{"compound": "CaHf2MgP4", "space_group": "#123", "system": "[110]–[001] shear strain: +6.75%", "method": "DFT-LDA", "density of states within about 0.2 eV of the Fermi energy [states/eV per atom]": 0.233, "strain energy per atom [meV per atom]": 11.77, "tangential stress [GPa]": 3.143}
{"compound": "BaSc2Zr", "space_group": "#187", "method": "DFT (PBE)", "remark": "doubtful", "Fermi-surface average of v_F [10⁵ m/s]": 2.119}
{"compound": "L12 scandium trialuminide", "system": "+1.5% biaxial strain parallel to (001)", "method": "DFT (r2SCAN)", "remark": "without LO-TO splitting", "highest-frequency Γ mode without LO–TO splitting [cm^-1]": 340}
{"compound": "Fe2CoNi", "space_group": "P4/mmm", "system": "on the lattice of Fe2CoPd", "method": "DFT (PBE)", "magnetization M [Bohr magnetons per atom]": 1.90}